Computed values

monoclinic B$_4$C(31$\bar{1}$) surface (space group Cm) / r2SCAN (remark: may be polar) / surface energy γ 3.23 J m-2
monoclinic GeN$_3$P(20$\bar{1}$) surface (space group P2$_1$) / r2SCAN / surface energy γ 1.52 J m-2
monoclinic O$_2$Si(100) surface (space group Cm) / r2SCAN (remark: may be polar) / surface energy γ 1.29 J m-2; vs experimental value: O2Si (amorphous): mean surface energy = 0.27 J/m² (surface enthalpy)
LaCu2GaGe (space group P4/nmm), (111) surface / r2SCAN / surface energy γ 1.26 J m-2
monoclinic O$_3$SeSr(11$\bar{1}$) surface (space group P2$_1$/m) / r2SCAN / surface energy γ 0.33 J m-2
hexagonal CaP(11$\bar{2}$1) surface (space group P$\bar{6}$2m) / r2SCAN+rVV10 (remark: may be polar) / surface energy γ 1.10 J m-2
cubic AuBa$_2$Bi(110) surface (space group Fm$\bar{3}$m) / r2SCAN / surface energy γ 0.48 J m-2
rhombohedral Ca$_3$LiO$_6$Os(11$\bar{2}$0) surface (space group R$\bar{3}$c) / r2SCAN / surface energy γ 1.12 J m-2
orthorhombic Cu$_2$SSe$_2$Zn(310) surface (space group Cmc2$_1$) / r2SCAN / surface energy γ 0.41 J m-2
monoclinic BaC$_2$N$_2$S$_2$(001) surface (space group C2/c) / r2SCAN / surface energy γ 0.20 J m-2
trigonal Cd$_5$SeTe$_4$(11$\bar{2}$1) surface (space group P3m1) / r2SCAN+rVV10 / surface energy γ 0.38 J m-2
hexagonal GdGe2KZn2 (space group P6_3/mmc), (0001)-oriented surface / r2SCAN / surface energy γ 0.47 J m-2
NdTiGe (space group P4/nmm), (001) surface / r2SCAN / surface energy γ 0.59 J m-2
Ba4Ir2O9 (space group P321), (01-11) surface / r2SCAN / surface energy γ 0.87 J m-2
trigonal Be$_8$Ru$_3$Ti(0001) surface (space group P3m1) / r2SCAN / surface energy γ 2.51 J m-2
monoclinic Ge$_2$K$_2$O$_7$Zr(001) surface (space group C2/c) / r2SCAN / surface energy γ 1.04 J m-2
orthorhombic MnPd$_6$Zn$_5$(010) surface (space group Cmmm) / r2SCAN / surface energy γ 1.51 J m-2
Sc2Mn3Cu9Sb7 (space group P-6), (11-20) surface / r2SCAN / surface energy γ 0.56 J m-2
tetragonal AlGeLiS$_4$(110) surface (space group I$\bar{4}$) / r2SCAN / surface energy γ 0.64 J m-2
trigonal AlFe$_8$Ta$_2$Ti(10$\bar{1}$3) surface (space group P3m1) / r2SCAN / surface energy γ 2.59 J m-2
Pb5ZrTi4O15 (space group P4), (210) surface / r2SCAN+rVV10 / surface energy γ 1.05 J m-2
VCr2C2 (space group Cmcm), (011) surface, no spin / PBEsol / surface energy γ 3.02 J m-2
monoclinic K$_2$S$_3$Ti(11$\bar{1}$) surface (space group C2/c) / r2SCAN / surface energy γ 0.24 J m-2
trigonal In$_2$N$_2$NbTi$_3$(0001) surface (space group P3m1) / PBEsol / surface energy γ 1.88 J m-2